Computed values

- polar orthorhombic (Pca21) Hf0.5Zr0.5O2 with La on 12.5% of the cation sites and compensating vacancies on 3.12% of the O sites, stress-free, one quasi-random Hf14Zr14La4O62 cell: r2SCAN+rVV10 (remark: not checked against measurements) Hill-averaged bulk modulus 198 GPa, shear modulus (Voigt–Reuss–Hill average) 79 GPa
- tetragonal P42/nmc ZrO2 with Ba and Mo substituting 6.25% and 6.25% of the cations, respectively, stress-free, one quasi-random Zr28Ba2Mo2O64 cell: r2SCAN+rVV10 (remark: not checked against measurements; the tetragonal cell is distorted, and is tetragonal only on average) Hill-averaged bulk modulus 178 GPa, shear modulus (Voigt–Reuss–Hill average) 44 GPa
- La-doped polar orthorhombic (Pca2_1) ZrO2 with La on 6.25% of cation sites, compensating vacancies on 1.56% and uncompensated vacancies on 3.12% of the O sites, stress-free, one quasi-random Zr30La2O61 cell: r²SCAN (remark: not checked against measurements; the gap is narrow, which makes responses unsure) Hill-averaged bulk modulus 187 GPa, shear modulus (Voigt–Reuss–Hill average) 93 GPa
- orthorhombic Pca21 ZrO2 in which Y atoms clustered next to one another take 12.5% of the metal sites and 3.12% of the O atoms are removed to balance the charge, stress-free, Zr28Y4O62 cell: PBEsol (remark: not checked against measurements; the polar phase is strongly distorted) Hill-averaged bulk modulus 204 GPa, shear modulus (Voigt–Reuss–Hill average) 85 GPa
- Ce-doped t-ZrO2 (P42/nmc) at 6.25% of cation sites, with dopants filling successive neighbouring cation planes perpendicular to the polar-phase b axis, stress-free, Zr30Ce2O64 cell: r2SCAN+rVV10 (remark: not checked against measurements) Hill-averaged bulk modulus 192 GPa, shear modulus (Voigt–Reuss–Hill average) 76 GPa
- polar orthorhombic (Pca21) Hf0.5Zr0.5O2 with Te on 12.5% of the cation sites, stress-free, one quasi-random Hf14Zr14Te4O64 cell: r2SCAN+rVV10 (remark: not checked against measurements) Hill-averaged bulk modulus 204 GPa, shear modulus (Voigt–Reuss–Hill average) 104 GPa
- Hf0.5Zr0.5O2:Ge (3.12 cat%) in the monoclinic P21/c phase, stress-free, one quasi-random Zr16Hf15GeO64 cell: r2SCAN+rVV10 (remark: not checked against measurements) Hill-averaged bulk modulus 187 GPa, shear modulus (Voigt–Reuss–Hill average) 93 GPa
- polar orthorhombic (Pca21) Hf0.5Zr0.5O2 with Y on 6.25% of the cation sites and Ta on 6.25% of the cation sites, stress-free, one quasi-random Hf14Zr14Y2Ta2O64 cell: HSE06 (remark: not checked against measurements) Hill-averaged bulk modulus 209 GPa, shear modulus (Voigt–Reuss–Hill average) 110 GPa